First-principles data

NaOCN in R3m
functional: DFT-r2SCAN
density ρ: 1.95 g cm⁻³
E_hull (compound itself excluded from the hull): 79 meV/atom
cohesive energy of the solid: 5.12 eV per atom
expt.: density 1.937 g/cm³ (F5_1 type)

W2Al3Ge(212) surface in P1
functional: DFT-r2SCAN
surface energy γ: 1.86 J/m^2

CrB-type ScSi
functional: DFT-r2SCAN
γ (most stable face and termination): 1.21 J/m^2
electron work function for the energetically most favorable surface orientation and termination: 2.57 eV

OsAl3(111) surface in P4_2/mnm
functional: r2SCAN+rVV10
remark: may be polar
surface energy γ: 1.97 J/m^2

ZnBeSi2N4 in Pc
functional: r2SCAN+rVV10
modulus of rigidity (G): 151 GPa
tensile modulus: 369 GPa

AgMg2AlS4 in I-42m, neutral S vacancy defect
functional: r2SCAN+rVV10
vacancy-induced change in total magnetic moment: 0.00 Bohr magnetons

Ba2Ru7O18 in P-1, interstitial N atom
functional: DFT-r2SCAN
remark: may include the filling of a band
Eb of one added N atom: -2.42 eV

Sc2AlSi in Amm2
functional: DFT-r2SCAN
Wulff shape elongation: 1.06
flatness of the Wulff construction: 1.165
area fraction of the dominant facet family in the Wulff shape: 58 %
Wulff-averaged surface energy: 1.28 J/m^2
energy of formation for a particle 5 nanometres in size: -0.445 eV per atom
sphericity of the equilibrium crystal shape: 0.89

Ge2Sb2S5 in P-3m1
functional: r2SCAN+D4
formation enthalpy: -0.21 eV per atom

Hf(CN2)2 in Pbcn
functional: DFT-HSE06
theoretical minimum direct band gap: 3.79 eV
theoretical band-gap energy (incl. SOC): 3.79 eV
density ρ: 3.72 g cm⁻³
E_hull (compound itself excluded from the hull): 42 meV/atom

AgAu3In4Te8 in P1
functional: r2SCAN+rVV10
compression modulus: 50 GPa

ZrNi2 in Fd-3m, (311) surface, no spin
functional: DFT-r2SCAN
work function φ: 4.08 eV

AgCdAlTe3 in I-42d
functional: r2SCAN with spin-orbit coupling
valence-band-edge spin splitting calculated with r²SCAN: 15 meV
r2SCAN k-linear spin-splitting coefficient at the VBM: 0.36 eV Å
r2SCAN Rashba fraction of the VBM spin texture: 0.00 %
r²SCAN VB-edge uniaxial spin fraction: 50 %
overall uniaxial spin fraction at the valence band maximum in r²SCAN: 50 %

CaY2O4 in Fd-3m
functional: DFT-r2SCAN
density ρ: 4.23 g cm⁻³
E_hull (compound itself excluded from the hull): 56 meV/atom
cohesive energy of the solid: 6.72 eV per atom

NH3BH3 in Cmc21
functional: DD-r2SCANH
bandgap difference (lowest direct − fundamental, DD-r2SCANH): 0.27 eV

LaSbTe in P4/nmm, neutral Te vacancy defect, μ_Te at the Te-rich limit
functional: r2SCAN+rVV10
ΔEf: 2.46 eV

Fe8Ir in I4/mmm
functional: DFT-r2SCAN
volume: 12.1 Å^3/atom

SmMg2Pt in Cmcm
functional: DFT-r2SCAN
density ρ: 7.35 g cm⁻³
E_hull (compound itself excluded from the hull): -8 meV/atom
density of states at the Fermi level: 0.57 per eV per atom

Mg2Ti3O8 in P63mc, interstitial Ni
functional: the study of a defect (r2SCAN, against HSE06's band edges)
defect formation energy at mid-gap under the most favorable growth conditions: -1.20 eV
interstitial E_f at EF = Eg/2 (elemental chemical potential): -1.20 eV

ErPd2Si2(103) surface in I4/mmm
functional: RPBE
remark: on (103), next to Er and Si
RPBE activation energy for H2 dissociation from the gas phase: 0.46 eV
RPBE energy barrier for H2 dissociation from the molecularly adsorbed state: 0.56 eV
transition-state energy ETS for dissociative adsorption of H2 with the RPBE functional: 0.46 eV
RPBE dissociative adsorption energy of H2 (adjacent fragments): -0.59 eV

Ca5Zn3 in I4/mcm
functional: DFT-r2SCAN
density ρ: 2.81 g cm⁻³
E_hull (compound itself excluded from the hull): -3 meV/atom
cohesive energy of the solid: 2.05 eV per atom
density of states at the Fermi level: 0.93 per eV per atom

Mg2RhGe in P6_3/mmc
functional: DFT-r2SCAN
density ρ: 5.38 g cm⁻³
E_hull (compound itself excluded from the hull): -8 meV/atom
cohesive energy of the solid: 3.71 eV per atom
density of states at the Fermi level: 0.23 per eV per atom

IrVO5(110) surface in C2/c
functional: DFT-r2SCAN
work function φ: 7.89 eV

CuTaO3 in C2/m
functional: r2SCAN+U
compression modulus: 63 GPa